Calculated properties

An O atom (bonded to 3 In; 3.19 Å from the defect) at interstitial H (charge -1; as a hydroxyl; nearest metals In at 2.7 Å, In at 2.8 Å, In at 2.8 Å, Ga at 2.8 Å and Ga at 2.9 Å) in low-density a-InGaZnO4 (ρ = 4.75 g/cm³) was studied in r2SCAN (remark: not checked against measurements; a learned potential made the glass; it may ionize in a larger cell; metals trap two of the electrons, and in HSE06 such forms are almost never as stable as charge +1; includes a lasting rearrangement of the glass; without the cell's charged background, about 0.2 eV higher per unit of positive charge; with the core hole its sign may differ), where its ΔE_B(O 1s, initial state) with respect to the pristine-film O average equals -0.04 eV and its initial-state O 1s core-level binding energy shift relative to the same atom in the defect-free structure equals 0.09 eV.
Within r2SCAN, an O atom (bonded to 1 In and 3 Zn; 2.92 Å from the defect) at an O vacancy holding one H (charge +1; as H on metal; the missing O was bonded to 1 In, 1 Ga and 2 Zn; nearest metals Ga at 1.8 Å, Zn at 2.0 Å, Zn at 2.4 Å, In at 2.6 Å and Zn at 3.5 Å) in a-In–Ga–Zn–O with cation ratio In:Ga:Zn = 2:1:3 (remark: not checked against measurements; a learned potential made the glass; without the cell's charged background, about 0.2 eV higher per unit of positive charge; with the core hole its sign may differ) is found to have a ΔE_B(O 1s, initial state) with respect to the pristine-film O average of 0.21 eV and an initial-state O 1s core-level binding energy shift relative to the same atom in the defect-free structure of 0.23 eV.
An O atom (bonded to 1 In, 2 Ga and 1 Zn; 2.53 Å from the defect) at interstitial H (charge -1; as a hydroxyl; nearest metals Zn at 2.5 Å, Zn at 2.6 Å, In at 2.6 Å, In at 2.8 Å and Ga at 2.8 Å) in a-In–Ga–Zn–O with cation ratio In:Ga:Zn = 2:1:1 was studied in r2SCAN (remark: not checked against measurements; a learned potential made the glass; metals trap two of the electrons, and in HSE06 such forms are almost never as stable as charge +1; includes a lasting rearrangement of the glass; without the cell's charged background, about 0.2 eV higher per unit of positive charge; with the core hole its sign may differ), where its ΔE_B(O 1s, initial state) with respect to the pristine-film O average equals 0.26 eV and its initial-state O 1s core-level binding energy shift relative to the same atom in the defect-free structure equals 0.40 eV.
An O atom (bonded to 2 In and 1 Zn; 3.33 Å from the defect) at an O vacancy (charge +2; the missing O was bonded to 1 In, 2 Ga and 1 Zn; nearest metals Zn at 2.0 Å, In at 2.1 Å, Ga at 2.2 Å, Ga at 2.3 Å and In at 3.7 Å) in amorphous In-Ga-Zn oxide (In:Ga:Zn = 3:1:2) was studied in r2SCAN (remark: not checked against measurements; a learned potential made the glass; includes a lasting rearrangement of the glass; without the cell's charged background, about 0.2 eV higher per unit of positive charge; with the core hole its sign may differ), where its ΔE_B(O 1s, initial state) with respect to the pristine-film O average equals -0.07 eV and its initial-state O 1s core-level binding energy shift relative to the same atom in the defect-free structure equals 0.26 eV.